Simulation summary

Ru₂IrRhCo (C2/c)
functional: PET-OMat-S (machine-learned potential)
formation energy: 0.06 eV/atom